Computed values

A two-dimensional (2D) nanosheet of HfS3 [P21/m] (number of layers: 1) was studied in PBE+D3(BJ), where its mean nearest-neighbour distance equals 2.343 angstrom, its thickness between the outermost atoms equals 5.886 angstrom, its a-axis lattice constant equals 3.579 angstrom and its unit-cell edge length b equals 5.058 angstrom.